Computed values

[HSE] Cd3 S1 Te4 Zn2 (Cm, monoclinic), -1.2% (010) biaxial strain: lattice constant a = 14.48 Å, lattice constant b = 4.465 Å, lattice constant c = 10.69 Å, density = 5.572 g/cm³, mean distance to the nearest neighbour = 2.604 Å, shortest distance from Te to its first shell of neighbours = 2.643 Å